DFT (r2SCAN) gives Co substituting for Pd in MgPd2Cu (space group P4/mmm) (1 in 16) an electronic DOS in a window of about ±0.4 eV centered on the Fermi energy of 0.310 states/eV per atom, a spin polarization around the Fermi energy of -8.24 %, a total spin magnetic moment of the cell of 1.95 Bohr magnetons and a maximum atom-resolved spin moment of 1.953 Bohr magnetons.

PBEsol+SOC gives the neutral V_Se defect (next to 1 Hf and 2 Zr) in a sheet of Hf2ZrS4Se2 (27-atom cell) (remark: doubtful: the moment doesn't fit the electron count, so bands are partly filled on this k-mesh) a total spin magnetic moment of the cell of 1.5 Bohr magnetons, a maximum atom-resolved spin moment of 0.296 Bohr magnetons and a largest absolute orbital contribution to an atom's magnetic moment of 0.011 Bohr magnetons.

DFT-LDA gives the tantalum niobium sulfide TaNb3S8 (space group #166) (remark: doubtful: it includes the strain energy of another functional's geometry) a mixing enthalpy with respect to R-3m TaS2 and R-3m NbS2 of -1.338 meV atom⁻¹.

SG4 gives the (010) surface of YRhGa (space group Pnma) (8.5 Å film) a work function of 3.7 eV.

PET-OMat-S (machine-learned potential) gives Pb substituting for Ag in Ba2AgZn4Al3 (space group P-4m2) (1 in 4) a substitution energy of -0.2 eV.

DFT (PBEsol) gives the La_Sc defect in B1 ScS (1 in 16) an electronic DOS in a window of about ±0.4 eV centered on the Fermi energy of 0.542 states/eV per atom.

rev-vdW-DF2 predicts that the molybdenum rhenium selenide MoReSe4 (space group #8) has a volume of 20 Å³ per atom.

DFT-LDA gives the (110) surface plane of gallium aluminum nitride GaAl4N5 (space group #87) (18.3 Å film) an IP of 5.5 eV.

r²SCAN+SOC gives a (001) thin film of scandium arsenide ScAs (about 14 Å thick) a work function of 4.3 eV.

hybrid DFT (HSE06) gives the intermetallic PtPd5Ag4 (110) surface (space group #123) (5.9 Å film) (remark: doubtful: it includes the strain energy of another functional's geometry) a surface energy σ of 1.2 J m-2.

optB86b-vdW gives the Ca_Cu defect in černýite (Cu2CdSnS4) (12.5% Ca) a calculated largest spacing between adjacent energy levels near the Fermi level of 0.529 eV and a calculated HOMO-LUMO gap of 0.000 eV. Experiment gives undoped Cu2CdSnS4 (tetragonal, I-42m) a band gap of 1.4 eV.

MS-PBEl predicts that the neutral As_P defect in Rb2AsP2 (space group #69) (50-atom cell) has a calculated largest spacing between adjacent energy levels near the Fermi level of 0.966 eV and a calculated HOMO-LUMO gap of 0.966 eV.

DFT (PBEsol) predicts that the Rb2KAt3 (11-20) surface (space group #164) (10.4 Å film) has an E_vac − E_CBM of 2.3 eV.

HSE12 predicts that a neutral Al-on-Hf antisite in Hf2AlN MAX phase (space group P63/mmc) (32-atom cell) has an electronic DOS in a window of about ±0.4 eV centered on the Fermi energy of 0.250 states/eV per atom.

PET-MAD-S 1.6 (machine-learned potential) gives the (001) surface plane of copper zirconium sulfide Cu2ZrS3 (space group #12) (12.8 Å film) a surface energy σ of 0.4 J m-2.

DFT (r2SCAN) predicts that orthorhombic PtSi has a calculated electronic band gap of 0.0 eV. As measured, it has a band gap of 0 eV (B31, a metal, no gap).